{"compound": "Zr5ZnSn3", "space_group": "P63/mcm", "system": "Ag on the Zn site (AgZn), 1 in 4", "method": "HSE", "electronic density of states near the Fermi level (within about 0.4 eV) [states/eV per atom]": 0.580}
{"compound": "Ga7As2Sb5", "space_group": "I-4m2", "system": "Sn substituting for Sb (site 3 of 3), 1 in 10", "method": "optB88-vdW", "remark": "doubtful: it includes the strain energy of another functional's geometry", "substitutional energy [eV]": 0.62}
{"compound": "YScAl2", "space_group": "P4/mmm", "method": "rSCAN", "remark": "doubtful: it includes the strain energy of another functional's geometry", "enthalpy of mixing ΔH_mix from the Pm-3m end members YAl and ScAl [meV per atom]": 38.26}
{"compound": "Mn2IrSi", "space_group": "F-43m", "method": "mBEEF", "remark": "doubtful", "electronic density of states near the Fermi level (within about 0.4 eV) [states/eV per atom]": 0.504, "spin polarization around the Fermi energy [%]": 98.52, "largest on-site spin moment [μB]": 3.303}
{"compound": "InGa6P7", "space_group": "P1", "system": "Si on the P site (SiP) (site 4 of 4), 1 in 21", "method": "GGA-PBEsol", "remark": "doubtful", "substitutional energy [eV]": 1.71}
{"compound": "ScFeRuCP", "space_group": "Cmc21", "method": "PET-OMat-S (machine-learned potential)", "vt (polycrystal) [km s⁻¹]": 3.423, "Debye temperature from elastic constants [K]": 488.1}
{"compound": "Sc2Bi3SbTe9", "space_group": "P1", "system": "neutral Bi vacancy (VBi) (site 1 of 3), 30-atom cell", "method": "r²SCAN+D3(BJ)", "mean outward displacement of first-shell atoms from the defect site [Å]": 0.083, "displacement d_max of the most displaced host atom [Å]": 0.684}
{"compound": "RhSeI", "space_group": "P21/m", "system": "isolated sheet, 2 layers", "method": "r²SCAN+D3(BJ)", "EA [eV]": 4.26}